Simulation summary

* Sn2Ge2RuP4 in P1: MS-PBEl (remark: doubtful: it includes the strain energy of another functional's geometry) ΔH_mix relative to Ge4RuP4 (P1) and Sn4RuP4 (P1) 41.89 meV per atom
* Al2Mg2S2Se3 in P-3m1, 2D sheet, 1L: LDA formation energy per atom -1.15 eV/atom
* Al3Ir2NiTi3 in P-62m, Si substitutional on Al, site fraction 1/9: r²SCAN electronic DOS in a window of about ±0.4 eV centered on the Fermi energy 0.350 states/eV per atom
* CdMgS2 (100) surface in Pna2_1, 3.5-Å-thick slab: LDA theoretical lowest direct band-gap energy E_dir 2.686 eV
* Ag2Ga9Mg3 in C2/m: MACE-MPA-0 (machine-learned potential) bulk modulus K 51 GPa
* BaNiO3 (11-20) surface in P6_3mc, 5.6-Å-thick slab: r²SCAN valence band maximum below the vacuum level 4.71 eV
* Se4SnZr in Pmn2_1, Ta substitutional on Zr, site fraction 1/4: r²SCAN (remark: doubtful: it includes the strain energy of another functional's geometry) substitutional energy 1.60 eV
* ScTe (110) surface in P4/nmm, 14.1-Å-thick slab: HSE (remark: doubtful: it includes the strain energy of another functional's geometry) specific surface energy 0.36 J/m^2